Calculated properties

With DFT-PBEsol, we obtain for KNaPH [P3m1, no. 156] (under uniaxial strain of +3% in the [11-20] direction, other dimensions fixed) a calculated smallest direct gap of 1.387 eV.